Task: estimate the HSE06+D3 result for cubic Rn [No. 225] (R-3m starting geometry).
Answer: computed Eg^dir 6.067 eV, GH 0.94 GPa, Young's modulus (Voigt–Reuss–Hill average) 2.39 GPa, stiffness matrix element C11 2.42 GPa, stiffness matrix element C12 1.37 GPa and stiffness matrix element C44 1.40 GPa

Q: What does r²SCAN+D3(BJ) give for orthorhombic CSe2 [No. 62]?
A: The directionally averaged hole effective mass (harmonic mean) is 1.141 m_0.

Task: estimate the HSE06 result for hexagonal uranium oxide (UO3) [No. 191].
Answer: lowest photon energy hν with α ≥ 10 μm⁻¹ 3.010 eV, R(589 nm) 25.05 %, 589 nm refractive index 3.004, imaginary refractive index (589 nm) 0.004, 193 nm refractive index 2.071 and imaginary refractive index (193 nm) 1.051

Q: What does HSE06 give for cubic RuScSrBaO6 [No. 216] (remark: not the ground state)?
A: The magnetic moment is 0.30 μB/atom.

Task: estimate the vdW-DF-cx result for MgGa [C2/m] (+1.6% uniaxial strain along [001], other dimensions held).
Answer: D(E) averaged from about 0.2 eV below to about 0.2 eV above EF 0.391 states/eV per atom and average Fermi velocity 10.45 10⁵ m/s

Task: estimate the r2SCAN result for Tl3ClBr2 [P-3m1].
Answer: E_form -1.10 eV/atom

Q: What does HSE06 give for rhombohedral MnK2GeF6 [No. 148]?
A: The computed E_gap is 4.17 eV.

Q: What does HSE06 give for rhombohedral Sn2Pb3S2Te3 [No. 160]?
A: The E_form is -0.40 eV/atom.

Task: estimate the r2SCAN result for orthorhombic KRbC2O2 [No. 63] (+3% strain applied along the [010] axis).
Answer: electron effective mass m* 0.65 m_0

Q: What does HSE06 give for Ni3Ag [Pmm2]?
A: The magnetic moment is 0.65 μB/atom.

Q: What does r2SCAN give for orthorhombic TaWRuNi5 intermetallic [No. 38]?
A: The ρ_calc is 12.88 g cm⁻³, the average nearest-neighbour interatomic distance is 2.522 Å, the unit-cell parameter a is 4.214 Å, the b is 5.142 Å, the unit-cell parameter c is 9.034 Å and the average distance from the Ru site to its 12 nearest neighbors is 2.593 Å.

Q: What does HSE06+D3(BJ) give for orthorhombic TeSeO4 [No. 59]?
A: The computed E_gap is 3.36 eV.

Q: What does rigid-ion Morse (force field) give for rhombohedral nickel chromium tin oxide (NiCr2SnO6) [No. 146] (remark: without LO-TO splitting)?
A: The maximum zone-center phonon frequency (no LO-TO splitting) is 805 cm-1.

Task: estimate the HSE06 result for cubic cesium vanadium nitride (CsVN2) [No. 227] (+1% strain along [110], no Poisson relaxation).
Answer: average nearest-neighbour interatomic distance 2.206 Å, smallest first-neighbour distance of nitrogen 1.796 Å and longest N–X distance (X = first-shell neighbor) 1.802 Å

Task: estimate the PET-OMat-S (machine-learned potential) result for rhombohedral calcium sulfide (Ca4S3) [No. 166].
Answer: cell volume per atom 26.2 Å^3/atom

Q: What does r2SCAN give for orthorhombic HfTiPt3Ni3 intermetallic [No. 69] (at 6 GPa)?
A: The longest Ni–X distance (X = first-shell neighbor) is 2.740 Å and the volumetric strain is -2.437 %.

Task: estimate the PBEsol result for tetragonal Cd4SSe2Te [No. 115].
Answer: E_form -0.51 eV/atom

Task: estimate the PBEsol+D3 result for trigonal gold indium antimonide (Au2In2Sb) [No. 164] (+2% biaxial (0001) strain at constant perpendicular cell length) (remark: doubtful).
Answer: D(E) averaged from about 0.2 eV below to about 0.2 eV above EF 0.407 states/eV per atom

Task: estimate the LDA result for Ca2PbBiO6 [R3] (remark: doubtful: it includes the strain energy of another functional's geometry).
Answer: E_form -2.10 eV/atom

Q: What does PBEsol give for Sr2Pt6Si [C2/m]?
A: The D(E) averaged from about 0.2 eV below to about 0.2 eV above EF is 0.337 states/eV per atom.

Q: What does PBEsol give for tetragonal Na2HCl [No. 123]?
A: The median photon energy of the optical transitions is 6.914 eV.

Q: What does r2SCAN give for TaCo5 [Cmmm] (spins alternating (100) planes) (remark: doubtful: it includes the strain energy of another functional's geometry)?
A: The ΔE vs. the FM-initialized calculation is 194.1 meV per Co atom.

Task: estimate the r2SCAN result for tetragonal molybdenum carbide (Mo3C2) [No. 127].
Answer: D(E) averaged from about 0.2 eV below to about 0.2 eV above EF 0.621 states/eV per atom

Q: What does r2SCAN give for HgCuBrI [P3m1]?
A: The E_form is -0.23 eV/atom.